Calculated properties

At the r2SCAN meta-GGA level, MgZrIr₂ in Fm3̄m, no. 225 shows a zirconium 4d density of states at the Fermi energy per eV per zirconium atom of 0.044 and an iridium 5d density of states at the Fermi energy per eV per iridium atom of 0.093.
At the r2SCAN meta-GGA level, VWMo₁₄ in Cmmm, no. 65 shows a vanadium 3d density of states at the Fermi energy per eV per vanadium atom of 0.59, a tungsten 5d density of states at the Fermi energy per eV per tungsten atom of 0.31 and a molybdenum 4d density of states at the Fermi energy per eV per molybdenum atom of 0.43.
According to r2SCAN meta-GGA, Sc6Au2CO in Fm-3m has a scandium 3d density of states at the Fermi energy per eV per scandium atom of 1.51, a gold 5d density of states at the Fermi energy per eV per gold atom of 0.12, a carbon 2p density of states at the Fermi energy per eV per carbon atom of 0.035 and an oxygen 2p density of states at the Fermi energy per eV per oxygen atom of 0.016.
According to r2SCAN meta-GGA, yttrium in Fmm2, no. 42 has an yttrium 4d density of states at the Fermi energy per eV per yttrium atom of 0.94.
At the r2SCAN meta-GGA level, WNi₄Ru in Cmmm, no. 65 shows a tungsten 5d density of states at the Fermi energy per eV per tungsten atom of 0.61, a nickel 3d density of states at the Fermi energy per eV per nickel atom of 0.88 and a ruthenium 4d density of states at the Fermi energy per eV per ruthenium atom of 0.94.
At the r2SCAN meta-GGA level, TaRh₃Zn₂ in P4/mmm, no. 123 shows a tantalum 5d density of states at the Fermi energy per eV per tantalum atom of 0.39, a rhodium 4d density of states at the Fermi energy per eV per rhodium atom of 0.32 and a zinc 3d density of states at the Fermi energy per eV per zinc atom of 0.006.
According to r2SCAN meta-GGA, Ta₅Ge in Cmmm, no. 65 has a tantalum 5d density of states at the Fermi energy per eV per tantalum atom of 0.58, a germanium 4s density of states at the Fermi energy per eV per germanium atom of 0.019 and a germanium 4p density of states at the Fermi energy per eV per germanium atom of 0.11.
At the r2SCAN meta-GGA level, Ag₅BiS₅ in C2/m, no. 12 shows a silver 4d density of states at the Fermi energy per eV per silver atom of 0.20, a bismuth 6s density of states at the Fermi energy per eV per bismuth atom of 0.084, a bismuth 6p density of states at the Fermi energy per eV per bismuth atom of 0.070 and a sulfur 3p density of states at the Fermi energy per eV per sulfur atom of 0.54.
At the r2SCAN meta-GGA level, MgCu4Ge2 in R-3m shows a copper 3d density of states at the Fermi energy per eV per copper atom of 0.13, a germanium 4s density of states at the Fermi energy per eV per germanium atom of 0.037 and a germanium 4p density of states at the Fermi energy per eV per germanium atom of 0.62.
According to r2SCAN+U, Mn₄O₇F in Pc, no. 7 has a manganese 3d density of states at the Fermi energy per eV per manganese atom of 0.097, an oxygen 2p density of states at the Fermi energy per eV per oxygen atom of 0.037 and a fluorine 2p density of states at the Fermi energy per eV per fluorine atom of 0.010.
At the r2SCAN meta-GGA level, Mn₂CoAl in P4mm, no. 99 shows a manganese 3d density of states at the Fermi energy per eV per manganese atom of 0.64, a cobalt 3d density of states at the Fermi energy per eV per cobalt atom of 0.25 and an aluminum 3p density of states at the Fermi energy per eV per aluminum atom of 0.16.
At the r2SCAN meta-GGA level, Y₃RhIrPtZn₃ in P6̄, no. 174 shows an yttrium 4d density of states at the Fermi energy per eV per yttrium atom of 0.77, a rhodium 4d density of states at the Fermi energy per eV per rhodium atom of 0.34, an iridium 5d density of states at the Fermi energy per eV per iridium atom of 0.33, a platinum 5d density of states at the Fermi energy per eV per platinum atom of 0.19 and a zinc 3d density of states at the Fermi energy per eV per zinc atom of 0.011.
At the r2SCAN meta-GGA level, Mg₇Ag₂ in P3̄m1, no. 164 shows a silver 4d density of states at the Fermi energy per eV per silver atom of 0.021.
At the r2SCAN meta-GGA level, HfTi2Ru in P4/mmm shows a hafnium 5d density of states at the Fermi energy per eV per hafnium atom of 0.84, a titanium 3d density of states at the Fermi energy per eV per titanium atom of 1.05 and a ruthenium 4d density of states at the Fermi energy per eV per ruthenium atom of 0.27.
According to r2SCAN meta-GGA, Fe2Pt in C2/m has an iron 3d density of states at the Fermi energy per eV per iron atom of 0.62 and a platinum 5d density of states at the Fermi energy per eV per platinum atom of 0.24.
According to r2SCAN meta-GGA, osmium disilicide in C2/m, no. 12 has an osmium 5d density of states at the Fermi energy per eV per osmium atom of 0.12 and a silicon 3p density of states at the Fermi energy per eV per silicon atom of 0.056.
At the r2SCAN meta-GGA level, TiPd4Zn2Sn in P4/mmm shows a titanium 3d density of states at the Fermi energy per eV per titanium atom of 1.86, a palladium 4d density of states at the Fermi energy per eV per palladium atom of 0.27, a zinc 3d density of states at the Fermi energy per eV per zinc atom of 0.008, a tin 5s density of states at the Fermi energy per eV per tin atom of 0.090 and a tin 5p density of states at the Fermi energy per eV per tin atom of 0.33.
According to r2SCAN meta-GGA, RhPd₅Au₆ in Immm, no. 71 has a rhodium 4d density of states at the Fermi energy per eV per rhodium atom of 2.60, a palladium 4d density of states at the Fermi energy per eV per palladium atom of 0.72 and a gold 5d density of states at the Fermi energy per eV per gold atom of 0.23.
According to r2SCAN meta-GGA, NiPd₄Zn₃ in P4/mmm, no. 123 has a nickel 3d density of states at the Fermi energy per eV per nickel atom of 1.61, a palladium 4d density of states at the Fermi energy per eV per palladium atom of 0.25 and a zinc 3d density of states at the Fermi energy per eV per zinc atom of 0.006.
According to r2SCAN meta-GGA, CaAu5Zn2 in Immm has a calcium 3d density of states at the Fermi energy per eV per calcium atom of 0.37, a gold 5d density of states at the Fermi energy per eV per gold atom of 0.078 and a zinc 3d density of states at the Fermi energy per eV per zinc atom of 0.006.
At the r2SCAN meta-GGA level, Cu₂AuAl in Pmmn, no. 59 shows a copper 3d density of states at the Fermi energy per eV per copper atom of 0.090, a gold 5d density of states at the Fermi energy per eV per gold atom of 0.081 and an aluminum 3p density of states at the Fermi energy per eV per aluminum atom of 0.38.
According to r2SCAN meta-GGA, La2Sn in I4/mmm has a lanthanum 5d density of states at the Fermi energy per eV per lanthanum atom of 0.48, a lanthanum 4f density of states at the Fermi energy per eV per lanthanum atom of 0.054, a tin 5s density of states at the Fermi energy per eV per tin atom of 0.014 and a tin 5p density of states at the Fermi energy per eV per tin atom of 0.14.
At the r2SCAN meta-GGA level, ErMnNi₄ in F4̄3m, no. 216 shows an erbium 5d density of states at the Fermi energy per eV per erbium atom of 0.39, a manganese 3d density of states at the Fermi energy per eV per manganese atom of 0.26 and a nickel 3d density of states at the Fermi energy per eV per nickel atom of 0.87.
According to r2SCAN meta-GGA, V6CoAs in Pm-3 has a vanadium 3d density of states at the Fermi energy per eV per vanadium atom of 1.21, a cobalt 3d density of states at the Fermi energy per eV per cobalt atom of 0.77, an arsenic 4s density of states at the Fermi energy per eV per arsenic atom of 0.024 and an arsenic 4p density of states at the Fermi energy per eV per arsenic atom of 0.18.